Simulation summary

RPBE run on N diffusion along the Σ9 (221)[1-10] STGB in fcc Ir (remark: the same calculation in r2SCAN missed its lab check) finished: nitrogen interstitial migration energy in the [1-10] direction = 0.61 eV, nitrogen interstitial migration energy in the [11-4] direction = 1.68 eV
DFT (PBEsol) run on N transport along the Σ5 (001) twist grain boundary in fcc Rh (remark: the same calculation in r2SCAN missed its lab check) finished: nitrogen interstitial migration energy in the [310] direction = 1.21 eV, nitrogen interstitial migration energy in the [-130] direction = 1.09 eV